DFT results

Calculations on P42/nmc tetragonal HfO2, Er on 6.25% of cation sites, compensating O vacancies on 1.56% of O sites (σ = 0, single SQS configuration, Hf30Er2O63) with DFT (LDA) (remark: not checked against measurements) yield an ε∞ (mean) of 5.17.